DFT results

ωB97X-D3(BJ) run on gaseous SiBr3I⁺, doublet, cation of: tribromoiodosilane finished: widest Br–Si–I angle = 112 °